EuCuTeF [P4/nmm, No. 129]
functional: r2SCAN
formation energy per atom: -2.06 eV atom⁻¹